Computed values

rhombohedral BaAgSeBr (space group No. 166) by r2SCAN+rVV10 => electron mass (in the ab plane) 0.29 m_e, electron mass (along c) 0.60 m_e
monoclinic AgAsOS (space group No. 4) by r2SCAN => electron mass (along b) 0.42 m_e, electron mass (at 3° from the normal to the bc plane) 0.65 m_e, electron mass (at 3° from c) 4.4 m_e
trigonal MnPd2O6 (space group No. 162) by r2SCAN+rVV10 => electron mass (in the ab plane) 0.67 m_e, electron mass (along c) 1.3 m_e
rhombohedral GaRhF6 (space group No. 148) by r2SCAN => electron mass (in the ab plane) 3.7 m_e, electron mass (along c) 1.9 m_e
triclinic Ti3O5F (space group No. 2) by r2SCAN+U => electron mass (at 6° from [10−1]) 1.3 m_e, electron mass (at 20° from [1−11]) 5.2 m_e, electron mass (at 10° from b) 12 m_e
C10H10F6N2Ti (space group Ibam) by r2SCAN+rVV10 => electron mass (along b) 4.5 m_e, electron mass (along c) 14 m_e, electron mass (along a) 15 m_e
hexagonal SrMgSi (space group No. 194) by r2SCAN => electron mass (in the ab plane) 0.16 m_e, electron mass (along c) 0.85 m_e
Ta2O5 (space group C2) by r2SCAN => electron mass (at 8° from the normal to the ab plane) 0.86 m_e, electron mass (along b) 1.0 m_e, electron mass (at 8° from a) 2.5 m_e
Hg2SnSe4 (space group I-42m) by r2SCAN+rVV10 => electron mass (in the ab plane) 0.086 m_e, electron mass (along c) 0.18 m_e
BaZnAm2O5 (space group I4/mcm) by r2SCAN => electron mass (in the ab plane) 3.0 m_e, electron mass (along c) 7.0 m_e
orthorhombic Ra2CrF6 (space group No. 64) by r2SCAN+U => electron mass (along c) 7.2 m_e, electron mass (along b) 7.3 m_e, electron mass (along a) 14 m_e
rhombohedral K4CdAs2 (space group No. 166) by r2SCAN+rVV10 => electron mass (in the ab plane) 0.29 m_e, electron mass (along c) 0.22 m_e
triclinic C9H10Br3NO (space group No. 2) by r2SCAN+rVV10 => electron mass (at 19° from [01−1]) 2.0 m_e, electron mass (at 25° from b) 3.7 m_e, electron mass (at 18° from a) 8.0 m_e
monoclinic Na3Li2ReO6 (space group No. 12) by r2SCAN => electron mass (at 4° from the normal to the bc plane) 2.1 m_e, electron mass (along b) 2.1 m_e, electron mass (at 4° from c) 3.0 m_e
triclinic CoV3O8 (space group No. 1) by r2SCAN+U => electron mass (at 8° from [110]) 7.7 m_e, electron mass (at 13° from [1−1−1]) 16 m_e, electron mass (at 13° from [1−11]) 31 m_e
orthorhombic Cs2MnSiSe4 (space group No. 70) by r2SCAN+rVV10 => electron mass (along a) 1.2 m_e, electron mass (along b) 1.6 m_e, electron mass (along c) 3.5 m_e
rhombohedral Li2Cu3SbO8 (space group No. 148) by r2SCAN => electron mass (in the ab plane) 2.4 m_e, electron mass (along c) 4.3 m_e
triclinic C15H14O2S (space group No. 2) by r2SCAN+rVV10 => electron mass (at 3° from [110]) 2.8 m_e, electron mass (at 7° from [011]) 13 m_e
monoclinic Li2UPuBr8 (space group No. 10) by r2SCAN+U => electron mass (along b) 37 m_e
rhombohedral Na2InPuI6 (space group No. 146) by r2SCAN+rVV10 => electron mass (in the ab plane) 22 m_e, electron mass (along c) 16 m_e
rhombohedral Cd2PaVO6 (space group No. 146) by r2SCAN => electron mass (in the ab plane) 0.76 m_e, electron mass (along c) 1.8 m_e
GeIrTe (space group P21) by r2SCAN => electron mass (at 5° from [10−1]) 0.93 m_e, electron mass (at 4° from [101]) 1.9 m_e, electron mass (along b) 3.4 m_e
triclinic Sr(HSeO3)2 (space group No. 2) by r2SCAN+rVV10 => electron mass (at 7° from [110]) 2.9 m_e, electron mass (at 9° from the normal to the ab plane) 6.0 m_e, electron mass (at 11° from [1−10]) 11 m_e
BaSb2Xe5F22 (space group Fmmm) by r2SCAN => electron mass (along b) 1.3 m_e, electron mass (along c) 1.4 m_e, electron mass (along a) 2.3 m_e